First-principles data

Within r2SCAN meta-GGA, an O atom (bonded to 1 In, 1 Ga and 1 Zn; 3.41 Å from the defect) at interstitial H (charge -1; as H on metal; nearest metals Ga at 1.5 Å, In at 3.0 Å, Ga at 3.2 Å, Ga at 3.4 Å and Ga at 3.5 Å) in low-density a-InGaZnO4 (ρ = 4.75 g/cm³) (remark: not checked against measurements; a learned potential made the glass; usually not the lowest form at this charge; without the cell's charged background, about 0.2 eV higher per unit of positive charge; with the core hole its sign may differ) is found to have an O 1s binding energy shift without final-state effects, relative to the O average in the defect-free film of -0.35 eV and an initial-state O 1s core-level shift (CLS) from the same atom's binding energy in the pristine structure of -0.25 eV.